| Compound | Symmetry | Method | Energy by which the lowest direct gap exceeds the band gap with the DD-r2SCANH functional [eV] |
|---|---|---|---|
| Li2BeF4 (dilithium tetrafluoroberyllate) | P-3m1, no. 164 | DD-r2SCANH | 0.00 |
| LaLuO3 (lanthanum lutetium oxide) | Pnma, no. 62 | DD-r2SCANH with spin-orbit coupling | 0.09 |
| HfTi2O6 | P-31m, no. 162 | DD-r2SCANH with spin-orbit coupling | 0.26 |
| inverse spinel dizinc stannate | Imma, no. 74 | DD-r2SCANH with spin-orbit coupling | 0.00 |
| NaReO4 (sodium rhenate(VII)) | I41/a, no. 88 | DD-r2SCANH with spin-orbit coupling | 0.00 |
| CsRbCl2 | P4/mmm | DD-r2SCANH with spin-orbit coupling | 0.00 |
| Cs2CaTe2 | Ibam, no. 72 | DD-r2SCANH with spin-orbit coupling | 0.28 |
| CsTaB2O6 | Pmn21, no. 31 | DD-r2SCANH with spin-orbit coupling | 0.32 |